First-principles data

BiF$_2$Cl [Cmcm], (001) surface plane, 7.2 Å film
functional: HSE06
electron affinity χ: 4.27 eV

BaScAuS$_3$ [Cmcm], (110) surface plane, 3.8 Å film
functional: HSE06
electron affinity χ: 2.92 eV

pyrite-type lead dioxide, (001) surface plane, 8.1 Å film
functional: PBEsol
electron affinity χ: 7.13 eV

SrYSe$_2$F [P4/nmm], (100) surface plane, 4.1 Å film
functional: r²SCAN
electron affinity χ: 3.46 eV

YGaI$_4$ [C2/m], isolated sheet, 2 layers
functional: LDA
electron affinity χ: 4.29 eV

RaPo$_3$ [P4/mbm], (100) surface plane, 8.2 Å film
functional: PBEsol
electron affinity χ: 4.04 eV

Sr$_2$Sb$_2$Te [I4/mmm], (101) surface plane, 8.3 Å film
functional: MS0
electron affinity χ: 2.52 eV

bismuth tantalate [Cm], (010) surface plane, 3.9 Å film
functional: HISS
electron affinity χ: 2.88 eV

BeZnTe$_2$ [P3m1], (11$\bar{2}$0) surface plane, 8.2 Å film
functional: HSE06
electron affinity χ: 2.95 eV

germanium monoxide, $\mathrm{Al_{Ge}}$ defect in a sheet, 25% Al
functional: HSE06
remark: doubtful
electron affinity χ: 2.89 eV

tin dioxide [P$\bar{3}$m1], isolated sheet, 2 layers
functional: HSE06@PBE
electron affinity χ: 5.55 eV
observed: SnO2 (P42/mnm): electron affinity = 4.8 eV

ordered MgSe$_{0.25}$Te$_{0.75}$ [R3m], (11$\bar{2}$0) surface plane, 11.2 Å film
functional: PBEsol+D3(BJ)
electron affinity χ: 3.27 eV

H2P2ZrO6, sheet
functional: r2SCAN+rVV10
electron affinity χ: 1.94 eV

SrGeF [R$\bar{3}$m], (11$\bar{2}$0) surface plane, 8.1 Å film
functional: MS0
electron affinity χ: 2.76 eV

ordered SnMoS$_{2.5}$Se$_{1.5}$ [Cm], isolated sheet, 1 layer
functional: HISS
remark: doubtful
electron affinity χ: 4.99 eV

copper aluminum diselenide [P4$_2$/m], (101) surface plane, 12.5 Å film
functional: PBEsol+D3(BJ)
electron affinity χ: 3.63 eV

SrAuP [P2$_1$3], (001) surface plane, 9.8 Å film
functional: r²SCAN
electron affinity χ: 3.47 eV

Ba$_4$SbBr$_5$ [C2/m], (110) surface plane, 19.0 Å film
functional: PBEsol
electron affinity χ: 2.54 eV

Cd$_2$SPo [I$\bar{4}$2d], (110) surface plane, 8.9 Å film
functional: optB88-vdW
electron affinity χ: 4.11 eV

SrTiN$_2$ [P4/nmm], (100) surface plane, 13.5 Å film
functional: HSE06
electron affinity χ: 1.58 eV

In2Ga2S5Se [C2], (100) surface, 18.6 Å film
functional: sX-LDA
remark: doubtful: the cells may differ in a second way, such as a distortion that only some of them made, so their differences needn't come from the stated change
electron affinity χ: 5.19 eV

KPbF$_2$Br [Cmcm], (110) surface plane, 10.8 Å film
functional: N12-SX
electron affinity χ: 1.02 eV

ordered Mg$_{0.5}$Cd$_{0.5}$S$_{0.75}$Te$_{0.25}$ [P3m1], (11$\bar{2}$0) surface plane, 8.4 Å film
functional: r²SCAN
electron affinity χ: 3.52 eV

Ta$_2$Se$_3$ [P2$_1$/m], (110) surface plane, 5.9 Å film
functional: r²SCAN
electron affinity χ: 4.28 eV